A lithium–vacancy defect pair (LiAl–VN) in wurtzite aluminum nitride in P63mc, #186 (charge +2, spin 1/2, about Cs symmetry, nucleus: Al with 4 N at 1.86 to 1.90 Å, 1.9 Å from the atom with the most spin, mean of 2 alike) was studied in PBEsol on HSE06 geometries, where its ²⁷Al quadrupolar coupling constant equals 4.63 MHz and its integrated spin magnetization in the atom's Voronoi volume equals -0.001 electrons.